Crystal; Case; Method; Remark; Ru 3d5/2 core-level shift with respect to the substrate line [eV]
bare, unpassivated (110) RuAl; "surface Ru atom (bonded to 6 Al and 4 Ru, and to I of the adsorbate; 0.1 Å above the adsorbate-free surface's top heavy atom; one of 2 alike) beside reacted HI (split into I (on Ru) and H (on Ru)), adsorbed at a surface density of 1.00 × 10¹⁴ per cm²"; RPBE ΔSCF on r2SCAN+rVV10 geometries; "its lab check passed, but had no case like this; other products may be lower"; 0.03